## spinel CoMn2O4
r2SCAN results
magnetic moment: 0.7 μB per atom
measured: CoMn2O4 (spinel): saturation moment per atom = 0.014 μB (4 K)

## orthorhombic iron aluminum fluoride (FeAlF5) [Immm]
r2SCAN+U results
magnetic moment: 0.0 μB per atom

## tetragonal Na2ZnCl2F2 [I4/mmm]
r2SCAN+rVV10 results
magnetic moment: 0.0 μB per atom

## La4Ti3O12 [R-3]
HSE06 results
magnetic moment: 0.0 μB per atom

## orthorhombic palladium selenide (Pd2Se3) [Cmcm]
r2SCAN+rVV10 results
magnetic moment: 0.0 μB per atom

## Sr2RhZn [P21/m]
r2SCAN results
magnetic moment: 0.0 μB per atom

## CaAlTaO5 [C2/c]
PBEsol results
magnetic moment: 0.0 μB per atom

## cubic SrLaFeTiO6 [F-43m]
r2SCAN+U+rVV10 results
magnetic moment: 0.0 μB per atom

## Cu2CdGeTeS3 [Cm]
r2SCAN results
magnetic moment: 0.0 μB per atom

## tetragonal Al32Ge15CS16 [P-4]
r2SCANh results
magnetic moment: 0.0 μB per atom

## trigonal Ba-In-Bi compound BaInBi [P3m1]
r2SCANh results
magnetic moment: 0.0 μB per atom

## hexagonal yttrium iridium boride (YIr3B2) [P6/mmm]
r2SCAN results
magnetic moment: 0.0 μB per atom

## monoclinic MgNi15Si8O32 [C2/m]
r2SCAN+U results
remark: the magnetic order is undecided
magnetic moment: 0.0 μB per atom

## monoclinic LiGe2VO6 [P2_1/c]
r2SCAN+U results
magnetic moment: 0.0 μB per atom

## orthorhombic Bi31CrO32Se16 [Cmm2]
r2SCAN results
remark: the magnetic order is undecided
magnetic moment: 0.0 μB per atom

## orthorhombic thallium yttrium telluride (TlY3Te2) [Immm]
r2SCAN+rVV10 results
magnetic moment: 0.0 μB per atom

## monoclinic yttrium iridium oxide (YIrO4) [P2_1/c]
r2SCAN results
magnetic moment: 0.0 μB per atom

## orthorhombic strontium indium phosphide (Sr3In2P4) [Pnnm]
r2SCAN results
magnetic moment: 0.0 μB per atom

## hexagonal Li-La-Pd compound Li3LaPd2 [P6/mmm]
r2SCAN results
magnetic moment: 0.0 μB per atom

## monoclinic Cu2MgSiSe2S2 [C2]
HSE06 results
magnetic moment: 0.0 μB per atom

## cubic Mg-Ag compound MgAg7 [Fm-3m]
r2SCAN results
magnetic moment: 0.0 μB per atom

## orthorhombic potassium barium iron oxide (KBaFeO3) [Cmce]
r2SCAN+U results
magnetic moment: 0.0 μB per atom

## hexagonal Sr-Ag compound SrAg5 [P6/mmm]
r2SCAN+rVV10 results
magnetic moment: 0.0 μB per atom

## monoclinic Cs2SiS3 [C2/m]
r2SCAN+rVV10 results
magnetic moment: 0.0 μB per atom